{"formula": "Sr4AlGa3Ge4", "sg": "P-6m2", "xc": "r2SCAN meta-GGA", "electronic DOS in a window of about ±0.4 eV centered on the Fermi energy [states/eV per atom]": 0.370}
{"formula": "AuAg", "sg": "R-3m", "xc": "GGA-PBEsol", "electronic DOS in a window of about ±0.4 eV centered on the Fermi energy [states/eV per atom]": 0.284}
{"formula": "Ni4GeSi3", "sg": "R3", "xc": "DFT-LDA", "electronic DOS in a window of about ±0.4 eV centered on the Fermi energy [states/eV per atom]": 0.422}
{"formula": "Hf3SnSe8", "sg": "P-3m1", "xc": "optB88-vdW", "electronic DOS in a window of about ±0.4 eV centered on the Fermi energy [states/eV per atom]": 0.171}